{"compound": "bare RuAl(110) surface", "system": "surface Ru atom (bonded to 6 Al and 4 Ru, and to Cl of the adsorbate; 0.1 Å above the adsorbate-free surface's top heavy atom; one of 2 alike) beside intact adsorbed BCl3, surface coverage 1.00 nm⁻²", "method": "r²SCAN ΔSCF on r²SCAN+rVV10 geometries", "remark": "its lab check passed, but had no case like this; at best metastable, as a reacted form is lower", "Ru 3d5/2 CLS relative to the substrate component [eV]": 0.01, "Ru 3d5/2 XPS shift due to initial-state effects, measured from the substrate's own peak [eV]": 0.11, "Ru 3d5/2 XPS shift due to final-state effects, measured from the substrate's own peak [eV]": -0.10}
{"compound": "clean monoclinic HfO2(-111) slab", "system": "Ru atom (bonded to 10 C) of intact adsorbed Ru(EtCp)2, surface coverage 0.76 nm⁻²", "method": "r²SCAN ΔSCF on r²SCAN+rVV10 geometries", "remark": "not checked against measurements; less sure for a transition metal in a compound", "core-level Ru 3d5/2 binding-energy shift (relative to Ru bonded to 10 C in gaseous Ru(EtCp)2) [eV]": 0.14, "initial-state part of the Ru 3d5/2 shift (relative to Ru bonded to 10 C in gaseous Ru(EtCp)2) [eV]": 1.07, "final-state (screening) part of the Ru 3d5/2 shift (relative to Ru bonded to 10 C in gaseous Ru(EtCp)2) [eV]": -0.93}
{"compound": "beta-Si3N4 (0001) (clean surface)", "system": "Ru atom (bonded to H and 9 C, and to Si of the surface) of intact adsorbed RuCp2, surface coverage 0.67 nm⁻²", "method": "r²SCAN ΔSCF on r²SCAN+rVV10 geometries", "remark": "not checked against measurements; the surface is metastable, as it has a lower form; partly dissociated, with a bond stretched by over 18%; less sure, as electrons probably drifted into a level that the hole pulls down; less sure for a transition metal in a compound", "core-level Ru 3d5/2 binding-energy shift (relative to Ru bonded to 10 C in gaseous RuCp2) [eV]": 1.67, "final-state (screening) part of the Ru 3d5/2 shift (relative to Ru bonded to 10 C in gaseous RuCp2) [eV]": -1.54}
{"compound": "pristine molybdenum (110) substrate", "system": "Ru atom (bonded to 7 C, and to Mo of the surface) of intact adsorbed tricarbonyl(1,3-cyclohexadiene)ruthenium, surface coverage 0.89 nm⁻²", "method": "r²SCAN ΔSCF on r²SCAN+rVV10 geometries", "remark": "not checked against measurements; less sure for a transition metal in a compound", "core-level Ru 3d5/2 binding-energy shift (relative to Ru bonded to 7 C in gaseous Ru(chd)(CO)3, after adding the adsorbate-free surface's work function) [eV]": -2.09, "initial-state part of the Ru 3d5/2 shift (relative to Ru bonded to 7 C in gaseous Ru(chd)(CO)3, after adding the adsorbate-free surface's work function) [eV]": 0.45, "final-state (screening) part of the Ru 3d5/2 shift (relative to Ru bonded to 7 C in gaseous Ru(chd)(CO)3, after adding the adsorbate-free surface's work function) [eV]": -2.54}